- CdBe2F6 (space group C2/c): HSE06 hybrid DFT computed min. direct gap 7.57 eV, computed band gap including spin-orbit coupling 7.33 eV
- Rb3PbHg2F9 (space group P-3m1): HSE06 hybrid DFT computed min. direct gap 3.84 eV, computed band gap including spin-orbit coupling 2.50 eV, computed min. direct gap (incl. SOC) 3.77 eV
- Ac2CuIrO8 (space group P-1): HSE06 hybrid DFT computed min. direct gap 1.08 eV
- C14H15NO2 (space group Aea2): HSE06 hybrid DFT computed min. direct gap 3.38 eV, computed band gap including spin-orbit coupling 3.38 eV
- Na3Sc3PaSe8 (space group R-3m): r2SCAN+rVV10 computed min. direct gap 0.30 eV, computed band gap including spin-orbit coupling 0.15 eV
- Ga2SeS2 (space group Cc): HSE06 hybrid DFT computed min. direct gap 2.81 eV, computed band gap including spin-orbit coupling 2.80 eV
- KEuP4O12 (space group P21/c): r2SCAN meta-GGA computed min. direct gap 0.79 eV
- thallium borohydride (space group F-43m): r2SCAN meta-GGA computed min. direct gap 4.32 eV, computed band gap including spin-orbit coupling 3.87 eV